DFT results

Experimentally, Au (fcc, Fm-3m) has a work function of 5.47 eV (single crystal, (001) face). Calculations on the (0 0 1) face of cubic Au in Im-3m, #229 (14.9 Å thin film) with PW91 yield a workfunction of 4.95 eV. With DFT-r2SCAN, we obtain for Bi substituting for Te (Bi$_{\mathrm{Te}}$) (next to 2 Mn and 2 Zn) in monoclinic MnZn$_{2}$Te$_{3}$ in Cm, #8 (sublattice concentration 1/18) (remark: doubtful: it includes the strain energy of another functional's geometry) an energy of substitution of 2.27 eV.